Within r2SCAN0, SiGe [R3m, #160] (remark: doubtful: it includes the strain energy of another functional's geometry) is found to have a total energy with respect to the P4322-ordered phase of 0.668 meV per atom.